Simulation summary

Task: estimate the PET-OMat-S (machine-learned potential) result for Mo2Mn3Co (R-3m).
Answer: bulk elastic modulus 247 GPa